HSE06 run on H at an O vacancy near the interface of SiO2 with the polar faces of 4H-SiC, 5.0 Å from interface 1 on the amorphous SiO2 side, Si-face (0001) 4H-SiC/SiO2 interface (remark: one site in one model; one charge is only metastable; this method missed its lab check) finished: Et − Ev (0/-1), 4H-SiC = 3.20 eV
ωB97M-V/C-PCM//B3LYP-D4 run on the aqueous cleavage of the V-O bond of VO(OH)2-OVO(OH)2 (a cluster model of V2O5) by HF with H3O⁺, 3 further explicit waters, etchant at 1 mol/L, its parts already together, a path on which the metal first binds the new group (remark: this method missed its lab check; the metal has fewer neighbors than in many solids, so may react far more easily than its film; the metal may hold too few waters; ωB97M-V's barriers on metals are below measured ones; forms with a further bridge, which can be much lower, were left out) finished: maximum Gibbs energy rise from the reactants or any minimum to a later transition state at 25 °C = 50.0 kJ mol⁻¹, log10 of the Eyring rate constant per bond (s⁻¹) at 25 °C and 1 M preassociated etchant = 4.0
LAK on r²SCAN geometries run on amorphous InZnO_x (In/Zn = 2/1), In atom (bonded to 5 O; 3.43 Å from the defect) at an O vacancy (charge +2; the missing O was bonded to 3 In; nearest metals In at 2.4 Å, In at 2.5 Å, Zn at 2.8 Å, In at 3.2 Å and In at 3.4 Å) (remark: such values missed their lab check, which had only other elements; a learned potential made the glass) finished: quadrupole coupling constant C_Q of ¹¹⁵In = 89 MHz
HSE06 on r²SCAN geometries run on amorphous InGaO_x (In/Ga = 3/1), O atom (bonded to 3 In; 3.67 Å from the defect) at an O vacancy (charge +2; the missing O was bonded to 3 In and 1 Ga; nearest metals Ga at 2.0 Å, In at 2.3 Å, In at 2.7 Å, In at 2.8 Å and In at 3.1 Å) (remark: such values missed their lab check; a learned potential made the glass) finished: ¹⁷O QCC (C_Q) = 5.81 MHz
PBEsol on HSE06 geometries run on α-alumina, Ni interstitial (Ni_i), charge +3, spin 1/2, about Ci symmetry, nucleus: Al with 6 O at 1.80 to 2.12 Å, 2.85 Å from the atom with the most spin, mean of 2 alike finished: ²⁷Al nuclear quadrupole coupling constant (NQCC) = 2.94 MHz, spin-up minus spin-down electron count in the atom's Voronoi cell = 0.000 electrons
rev-vdW-DF2 run on OH* on Rh(211) at an acac precoverage of 1.7 nm⁻², 1.78 nm² cell, acac: acetylacetonate finished: smallest bond length between O of the adsorbate and Rh of the surface = 2.05 Å, d_O–H of the adsorbed species = 0.99 Å
r²SCAN+rVV10 run on vitreous As2Se3, one H2O molecule, at rest in the lowest-energy site of one cell, centered 3.11 Å from the nearest atom of the pristine glass, shortest contact H–Se 2.57 Å (remark: a learned potential made the glass) finished: ω_harm of the guest (highest mode, fixed host) = 3680 cm-1, rigid-host harmonic frequency ω of guest mode 2 (in descending order of frequency) = 3600 cm-1, 3rd highest harmonic vibrational wavenumber of the guest in the rigid glass = 1600 cm-1, 4th highest harmonic vibrational wavenumber of the guest in the rigid glass = 410 cm-1, 5th highest harmonic vibrational wavenumber of the guest in the rigid glass = 390 cm-1, 6th highest harmonic vibrational wavenumber of the guest in the rigid glass = 270 cm-1
r²SCAN on HSE06 geometries run on α-quartz silica (P3_221), pair made of substitutional Hf on the Si site and substitutional Hf on the Si site (Hf_Si–Hf_Si), charge -1, spin 1/2, about C1 symmetry, nucleus: O with 1 Si at 1.58 Å and 1 Hf at 1.95 Å, 3.7 Å from the atom with the most spin (remark: in a test radical the isotropic part was over 25% off the all-electron value) finished: ¹⁷O A_iso = -33.9 MHz, axial component of the ¹⁷O hyperfine tensor, (A∥ − A_iso)/2 = -3.21 MHz
r²SCAN on HSE06 geometries run on ferroelectric orthorhombic hafnium oxide, pair made of substitutional Ti on the Hf site and substitutional Al on the Hf site (Ti_Hf–Al_Hf), charge 0, spin 1/2, about C1 symmetry, nucleus: O with 1 Ti at 1.84 Å and 2 Hf at 2.23 to 2.37 Å, 2.76 Å from the atom with the most spin (remark: a lower, rearranged state exists; the electron may be partly the host's own; in a test radical the isotropic part was over 25% off the all-electron value) finished: ¹⁷O A_iso = -9.08 MHz, axial component of the ¹⁷O hyperfine tensor, (A∥ − A_iso)/2 = -6.81 MHz
HSE06 ΔSCF on r²SCAN geometries run on 4H-silicon carbide (P6_3mc), pair made of a C interstitial and substitutional Al on the Si site (C_i–Al_Si), 4H polytype, charge +1, on the Si site with 4 C at 1.89 to 1.90 Å and the C site with 4 Si at 1.89 Å, atom: Si with 4 C at 1.84 to 1.88 Å, 2.6 Å from the defect (remark: such values missed their lab check; the frozen core may make Si's shifts 10 to 20% too large) finished: Si 2p BE shift referenced to the same crystallographic site in the pristine host = 0.90 eV, Si 2p XPS chemical shift vs. the mean of all silicon sites in the defect-free crystal = 0.92 eV
HSE06 on r²SCAN+rVV10 geometries run on Janus monolayer Si2STe of SnS type with Si–S in the top sublayer and Si–Te in the bottom sublayer, structure relaxed starting from a polar configuration (remark: not checked against measurements; another form is lower than the polar one) finished: computed band gap = 1.27 eV
r²SCAN+rVV10 run on Cr/Au(111) (single adatom) finished: adatom–Au bond length (shortest) at the lowest-barrier diffusion transition state = 2.59 Å, adatom height at the transition state of the easiest hop, relative to the clean surface's outermost atom = 1.95 Å, net Bader charge at the saddle point of the lowest-energy hopping path = 0.76 e, magnitude of the Hirshfeld atomic spin population N↑ − N↓ of the adatom at the easiest hop's saddle point = 4.53 Bohr magnetons
HISS run on monoclinic gallium oxide, substitutional S on the O site (S_O), 3-fold Ga-coordinated O site, mean distance 1.91 Å, total magnetic moment 0 μB for q = +2 and 1 μB for q = +1 (remark: a lower electronic state was found; one charge is never the lowest (negative U); one vibration describes it poorly; such values missed their lab check) finished: dimensionless Huang–Rhys coupling constant S for the defect relaxing in charge state +2 from its charge +1 geometry = 49, effective phonon frequency ħΩ for charge state +2 in the +2/+1 configuration coordinate diagram = 71 meV, effective phonon frequency ħΩ for charge state +1 in the +2/+1 configuration coordinate diagram = 37 meV
HSE06 on r²SCAN geometries run on one excess Mn atom in organosilicate low-k dielectric (SiCOH) with 1/4 of bridges as CH2, EF − E_VBM = Eg/2 (remark: not checked against measurements; the glass is a bond-switching model; no lower charge was tried) finished: stable charge state q = 0.00 e
ωB97M-V//r²SCAN+rVV10 with a CCSD(T) cluster correction run on Ge(001)-2x1:Cl, reaction PH3(g) + Cl* → PH2* + HCl(g) (exchange with a surface group; the two bonds swap partners) at a surface Sn atom next to Ge, A = 2.56 nm² per surface cell (remark: not checked against measurements) finished: adsorption energy before reaction (negative if bound) = -0.20 eV, reaction energy with both reactants and products at infinite separation = 0.09 eV, E(adsorbed products) − E(separated reactants), before desorption = -0.01 eV, desorption energy of the gas-phase product = 0.10 eV
r2SCAN run on Se-doped In2O3 (Ia-3, 4.17% of O sites substituted, 1.9×10²¹ cm⁻³), periodically repeated neutral dopants, lattice constants fixed at the undoped r2SCAN values, no SOC (remark: not checked against measurements) finished: v_doped/v_undoped (conduction band velocity, supercell folding corrected, at the filling level for one electron per dopant) = 0.99, unfolded CB spectral weight at EF assuming 1 e⁻ per dopant = 92 %, Se-projected weight of the conduction band at the EF expected for one electron per dopant = 3.2 %, projected weight of the undoped conduction band on the atom to be replaced, at the level one electron per dopant would reach = 1.9 %
harmonic transition-state theory on optB88-vdW//rev-vdW-DF2 run on dissociation of adsorbed CH2NH to adsorbed CH2N and H on Sc/Si-terminated ScSi(010) (unit cell with c < a < b) (remark: the same calculation in rev-vdW-DF2 missed its lab check on barriers) finished: log10 of the forward rate constant in s⁻¹ at 200 °C = 3.1, log10 of the forward rate constant in s⁻¹ at 300 °C = 4.9, log10 of the forward rate constant in s⁻¹ at 400 °C = 6.1, log₁₀(k_−1/s⁻¹), reverse step, per site with θ = 1 for each reacting adsorbate, T = 300 °C = 1.6, log10 γ at 300 °C, γ = reaction probability per gas-surface collision = 0.0
r2SCAN run on a-In–Ga–Zn–O with cation ratio In:Ga:Zn = 3:1:2, O atom (bonded to 1 In, 1 Ga and 1 Zn; 2.63 Å from the defect) at two interstitial H from a split H2 (charge 0; as one H on metal and a hydroxyl; the metals nearest to either H are Zn at 1.6 Å, Zn at 1.9 Å, Ga at 2.3 Å, Zn at 2.5 Å and In at 2.7 Å) (remark: not checked against measurements; a learned potential made the glass; includes a lasting rearrangement of the glass; with the core hole its sign may differ) finished: initial-state chemical shift of the O 1s binding energy from its mean in the defect-free film = 0.28 eV, change in the atom's initial-state O 1s binding energy on introducing the defect = 0.14 eV
DD-PBE0 on r²SCAN geometries run on Ag interstitial in a-In2O3, in charge state +2, mean value across supercells (remark: not checked against measurements; a learned potential made the glass; charge or spin leaves the guest in some cells) finished: migration barrier over 10 Å from the lowest-energy site = 2.52 eV
harmonic transition-state theory on optB88-vdW//rev-vdW-DF2 run on reaction Al(hfac)Cl* → AlCl* + hfac* on Al/Cu-terminated θ-CuAl2(101), hfac: hexafluoroacetylacetonate (remark: the same calculation in rev-vdW-DF2 missed its lab check on barriers; the saddle has no imaginary mode on a rigid slab) finished: log10 of the forward rate constant in s⁻¹ at 200 °C = -2.3, log10 of the forward rate constant in s⁻¹ at 300 °C = 0.5, log10 of the forward rate constant in s⁻¹ at 400 °C = 2.4
r²SCAN on rescaled PBEsol geometries run on cobalt (Co) (P6_3/mmc), unsupported 1.19-nm-thick nanosheet with (0001) faces, made, 6 atomic layers thick, top surface covered by an ordered nitrogen overlayer at 9.6 atoms nm⁻², T = 300 K, current ∥ [1-100] (remark: not checked against measurements) finished: ballistic Landauer conductance per width = 13.4 G₀/nm, ballistic conductance per unit area = 0.867 ×10¹⁵ S/m², bulk-normalized ballistic conductance per area = 0.842, fraction of bulk conductivity at the same constant scattering time = 0.598, percentage of ballistic conductance carried by majority-spin electrons = 50 %
RPBE//rev-vdW-DF2 run on MoCp2Cl2 adsorbed on Mo(110) precovered with 9.1 O per nm², in-plane cell area 1.75 nm² (remark: the same calculation in rev-vdW-DF2 missed its lab check on clean surfaces) finished: ΔE_ads (negative for stable adsorption) = -0.50 eV
rev-vdW-DF2 on r²SCAN+rVV10 geometries run on amorphous SiBCN with 8 at.% H (Si28B24N54C8H10 model), reaction B-C + CH3OH → B-OCH3 + H-C of one molecule with one B-C bond, one representative bond, d(B–C) = 1.6 Å, attacked B bound to 2 N + 1 C, leaving C to 2 B + 2 Si, angles to the bond at C = 92°, 118°, 121° (remark: not checked against measurements; the glass is a bond-switching model; other bonds change too; this glass's gap and easiest reactions may be those of defects) finished: reactant complex energy with respect to the isolated molecule and the empty glass = -0.89 eV
optB88-vdW//rev-vdW-DF2 run on the reaction Si3H8* → SiH3SiH2* + SiH3* on Ru/Si-terminated CsCl-type RuSi(110) precovered with 2.1 tmm per nm², 0.97 nm² cell, tmm: trimethylenemethane (remark: the same calculation in rev-vdW-DF2 missed its lab check on clean surfaces' barriers; the barrier may be far too high, as the path may not begin at the reactant's lowest pose; the layer rearranges into a higher form than its reference, and a lower one may exist) finished: transition-state energy referenced to the vapour-phase reactant = -1.49 eV